Computed values

oxygen vacancy in amorphous InGaZnO4, N = 168 atoms, sample 1
functional: HSE06 (relaxed in HSE06) + transition-state theory with r2SCAN prefactors
remark: a learned potential made the glass; not checked against measurements; the highest saddle's energy is only estimated
activation energy of the defect's diffusivity (charge +2, 100 to 400 °C): 1.60 eV
log10 of the diffusivity's Arrhenius prefactor in cm²/s (charge +2, 100 to 400 °C): -1.3